DFT-PBEsol predicts that Na2YBiSe4 [P2/m, monoclinic] has a transverse elastic wave velocity in the polycrystal of 2.119 km s⁻¹ and an elastic Debye temperature θD of 237.2 K.
MACE-MPA-0 (machine-learned potential) gives BaPtZn2 [R-3m] a bulk elastic modulus of 49 GPa.